{"compound": "O vacancy filled by one H in amorphous InGaZnO₄", "system": "charge state -1, H bonded to Zn (1.73 Å) and In (1.77 Å), closest O 2.38 Å away from H", "method": "r2SCAN meta-GGA", "remark": "a learned potential made the glass; this method's wavenumbers just missed their lab check", "highest-frequency H vibrational mode (harmonic) [cm-1]": 1855, "Bader net charge on hydrogen [e]": -0.43}
{"compound": "gas-phase ion-pair formation e⁻ + C3H6 → allyl⁺ + H⁻ + e⁻", "system": "parent molecule: propene, allyl: allyl radical", "method": "B2GP-PLYP-D3(BJ)//ωB97X-D3(BJ)", "remark": "not checked against measurements", "reaction threshold energy from thermochemistry at 0 K [eV]": 11.11}
{"compound": "gaseous Rh(MeCp)(C4H6)⁺", "system": "doublet, cation of: (butadiene)(methylcyclopentadienyl)rhodium", "method": "ωB97X-D3(BJ)", "center-to-ligand d_min(Rh–C) [angstrom]": 2.155, "longest center-to-ligand Rh–C distance [angstrom]": 2.218, "C4H6-Rh-MeCp angle [degrees]": 162}
{"compound": "H_O in a-InZnO (In:Zn = 2:1)", "system": "q = -1, μ₃-H with r(In–H) = 1.97, 2.07, 2.24 Å and shortest r(O···H) = 2.53 Å", "method": "r2SCAN meta-GGA", "remark": "a learned potential made the glass; this method's wavenumbers just missed their lab check", "highest-frequency H vibrational mode (harmonic) [cm-1]": 1184, "Bader net charge on hydrogen [e]": -0.52}
{"compound": "surface obtained by adding 4.7 Cl atoms per nm² to bare W(110)", "system": "recoil ejection of WCl from the surface, kick along the outward normal to the group WCl as a whole with ligands that it shared with its neighbours, which has 10 W-W, 1 W-Cl and 2 Cl-W bonds to the surface and whose W lies 1.83 Å below the highest atom, 0.85 nm² cell at 0 K, one trajectory after a recoil of 13.84 eV", "method": "r²SCAN molecular dynamics", "WCl displacement along the outward normal at t = 158.89 fs [angstrom]": 3.55, "WCl displacement along the outward normal at t = 201.78 fs [angstrom]": 4.04, "WCl displacement along the outward normal at t = 255.19 fs [angstrom]": 4.54}
{"compound": "organosilica glass (SiCOH) with Si:CH3 = 3:2 (model composition Si₂₇C₁₈O₄₅H₅₄)", "system": "reaction Si-O + CH3OH → Si-OCH3 + H-O of one molecule with one Si-O bond, pre-reaction complex at a representative 1.62 Å Si–O bond, attacked Si coordinated by 4 O, leaving O by 2 Si at 145° to that bond", "method": "r²SCAN+rVV10", "remark": "the glass is a bond-switching model", "internuclear distance r between the attacked silicon and the leaving oxygen [angstrom]": 1.62, "interatomic distance from the attacked Si center to the O of the reacting molecule [angstrom]": 5.14, "separation of the migrating hydrogen from the molecule-derived oxygen [angstrom]": 0.97, "distance between the leaving-group oxygen and the transferring hydrogen [angstrom]": 5.62}
{"compound": "gaseous Hf(NiPr2)4", "method": "PBE0-D3(BJ)", "permanent electric dipole moment [D]": 0.41, "ε_HOMO [eV]": -5.46, "calculated frontier orbital energy gap [eV]": 5.24, "zero-point vibrational energy (ZPVE) [kJ/mol]": 2049.7, "absolute entropy at 298 K (standard state) [J/(mol K)]": 951, "harmonic IR peak position of the most intense band [cm-1]": 3055}
{"compound": "CH₂NH₂(a) → CH₂NH(a) + H(a) on RhAl(110)-Al/Rh", "method": "rev-vdW-DF2", "N–H distance in the transition state, breaking bond [angstrom]": 1.56, "magnitude of the TS imaginary frequency with the slab atoms held fixed [cm-1]": 778, "q_Bader(ads) at the TS [e]": -0.72, "zero-point energy correction to the forward activation energy [eV]": -0.24}
{"compound": "tetragonal (P42/nmc) ZrO2 with Be on 3.12% of the cation sites and compensating vacancies on 1.56% of the O sites", "system": "stress-free, one quasi-random Zr31BeO63 cell", "method": "r²SCAN+rVV10", "remark": "the cell is held, and may deform if free", "effective frequency of the polar lattice vibrations [cm-1]": 210}
{"compound": "Si(111), with one H on each top Si atom, after adsorbing 3.5 H per nm²", "system": "1.15 nm² cell", "method": "r²SCAN+rVV10", "remark": "a rebuilt layer, which a real surface needn't reach", "number of back bonds broken in the simulation cell": 2}
{"compound": "the gas-phase dissociation WFCl3 → WFCl2 + Cl", "method": "CCSD(T)//ωB97X-D3(BJ)", "remark": "not checked against measurements", "bond dissociation energy (BDE) at 0 K [eV]": 3.70}
{"compound": "interstitial Se inside the layer in free-standing monolayer WSSe (Janus 2H)", "method": "rev-vdW-DF2", "remark": "the same atoms are lower as another defect; not checked against measurements", "binding energy of the free neutral atom to the sheet (positive if bound) [eV]": -3.74}
{"compound": "the gas-phase dissociative electron attachment e⁻ + AlMe3(AsH3) → AlMe2(AsH3)⁻ + CH3", "method": "B2GP-PLYP-D3(BJ)//ωB97X-D3(BJ)", "remark": "not checked against measurements", "reaction threshold energy from thermochemistry at 0 K [eV]": 2.84}
{"compound": "ZrO₂ in the tetragonal P42/nmc phase with 3.12% anion-site N substitution and compensating vacancies on 1.56% of the O sites", "system": "Zr₃₂O₆₁N₂ supercell in its lowest-energy orientation, clamped to the 0% biaxially strained (111) plane of the polar phase", "method": "r2SCAN meta-GGA", "remark": "not checked against measurements", "smallest of the three pseudocubic lattice parameters [angstrom]": 5.103, "middle pseudocubic lattice parameter [angstrom]": 5.105, "largest pseudocubic lattice parameter [angstrom]": 5.209}
{"compound": "rearranged form of bare β-Ga2O3(010), after adsorbing 0.7 HCl per nm²", "system": "reaction HCl(g) → HCl(surface, split or whole), 1.37 nm² cell", "method": "rev-vdW-DF2//r²SCAN+rVV10", "remark": "not checked against measurements; a rebuilt layer, which a real surface needn't reach", "avg. reaction energy, zero to current coverage [eV]": -2.06}
{"compound": "gas-phase reaction SiMe3(OiPr) → SiMe3 + OiPr", "method": "PBE0-D3(BJ)", "remark": "not checked against measurements", "bond dissociation enthalpy at 298 K [kJ/mol]": 468.1, "entropy of reaction at 298 K and 1 bar [J/(mol K)]": 184}
{"compound": "anatase TiO2 with 6 Ge for Ti in 8 formula units", "system": "one quasi-random cell, stress-free", "method": "HSE06 on r²SCAN+rVV10 geometries", "remark": "the same calculation in r2SCAN+rVV10 missed its lab check; these methods wrongly put other TiO2 phases below rutile", "energy relative to rutile [meV per formula unit]": 98.0}
{"compound": "bare (0001) surface of α-Al₂O₃", "system": "ordered monolayer of the phosphonic acid C11H23O3P (R-PO(OH)2 → RPO3H* + H*, R = undec-10-enyl, H* on a surface anion), 5.11 molecules/nm², 1 per cell", "method": "optB88-vdW on rev-vdW-DF2 geometries", "remark": "not checked against measurements; protons moved, so the layer isn't quite the equation's product; includes a rearrangement of the surface", "energy change per molecule on reaction of the gas with the uncoated surface (negative if energy is released) [eV]": -4.74}
{"compound": "Ca1 Ni4 Sn2", "space_group": "I4/mcm, #140", "system": "DFT-r2SCAN optimised crystal structure", "method": "r²SCAN + Boltzmann transport with a constant mean free path", "remark": "this method missed its lab check; so anisotropic that a polycrystal's value can lie far from the mean", "Hall carrier density at 295 K from the absolute value of the average Hall coefficient [×10²² cm⁻³]": 2.27, "Hall mobility per nanometre of carrier mean free path (T = 295 K) [cm²/Vs]": 1.72}
{"compound": "A-type La₂O₃", "system": "N on the O site (NO), charge 0, spin 1/2, on the O site with 6 La at a mean 2.73 Å, about D3d symmetry, nucleus: O with 4 La at 2.35 to 2.44 Å, 5.05 Å from the atom with the most spin, mean of 6 alike", "method": "r²SCAN on HSE06 geometries", "remark": "in a test radical the isotropic part was over 25% off the all-electron value", "¹⁷O A_iso [MHz]": -1.73, "axial component of the ¹⁷O hyperfine tensor, (A∥ − A_iso)/2 [MHz]": -1.06}
{"compound": "interstitial F at the coincidence interface of NiAl(110) with Ru(0001)", "system": "one solute atom per 0.93 nm², matched at 8:15 surface cells, rotated by 30°, Ru strained by -0.2% and -2.2%", "method": "r2SCAN meta-GGA", "remark": "this method missed its lab check; an idealized interface, with no sites tried inside the Ru; the conductor would break within itself first", "Rice-Wang change in work of separation per solute atom, solute on the NiAl fracture surface (negative if embrittling) [eV]": -2.98, "solute-induced change in the work of separation per unit area, with the solute left on the NiAl fracture surface [J m⁻²]": -0.51}
{"compound": "F adatom on clean InP(110)", "system": "surface coverage 0.68 /nm²", "method": "HSE06-D3//r²SCAN+rVV10", "remark": "the same calculation in r2SCAN+rVV10 missed its lab check", "adsorption energy, defined as E(adsorbate/surface) − E(surface) − E(free adsorbate) [eV]": -3.12, "adsorption energy referenced to half a gas-phase F₂ molecule [eV]": -2.35}
{"compound": "zinc-blende GaP", "system": "In on the Ga site (InGa), neutral defects, 1 × 10²⁰ cm⁻³, 300 K, RTA", "method": "PBEsol (partly with r²SCAN force constants) + T-matrix and Boltzmann transport", "remark": "the same calculation in r2SCAN missed its lab check", "frequency up to which the spectral thermal conductivity integrates to 50% of κ_lat [THz]": 1.6, "phonon MFP at 50% thermal conductivity accumulation [nm]": 550}
{"compound": "gas-phase reaction Al(OMe)3 → Al(OMe)2 + OMe", "method": "a collision-limit estimate on ωB97M(2)//PBE0-D3(BJ)", "remark": "not checked against measurements", "upper bound on log10(k∞/s⁻¹) at 200 °C": -32.7, "upper bound on log10(k∞/s⁻¹) at 300 °C": -23.6, "upper bound on log10(k∞/s⁻¹) at 400 °C": -17.2}